Crystal	Case	Functional	Remark	Unrelaxed removal energy of neutral HfF (all atoms fixed) [eV]
a-HfO2, initially bare, with O swapped for 2 F at 10.0 nm⁻²	recoil ejection of HfF from the surface, collective outward-normal kick to HfF including bridging ligands, 5 Hf-O, 2 Hf-F and 1 F-Hf surface bonds, Hf 3.97 Å below the highest atom, 1.19 nm² cell, 0 K	DFT-r2SCAN	not checked against measurements; a learned potential made the glass	20.77